Simulation summary

h-MgO (space group P63/mmc)
functional: PET-MAD-S 1.6 (machine-learned potential)
bulk modulus B0: 135 GPa
experimental value: MgO (magnesiowustite): bulk modulus = 160 GPa (isothermal)

Fe₃Ni (space group #221), fixed Fe₃Pt cell
functional: PBE
remark: doubtful
mean carrier speed at the Fermi energy: 2.452 10⁵ m/s

SiO₂ (space group #182), (0001) biaxial strain, ε = +1.2%
functional: revPBE
effective mass of electrons: 2.94 m₀
experimental value: SiO2 (amorphous): electron mass = 0.5 m_e (film, tunnelling effective mass, thermally grown thin oxide, Fowler-Nordheim tunnelling)

Fe₂CoMn (space group #166)
functional: MEAM (force field)
V/N: 12 A^3/atom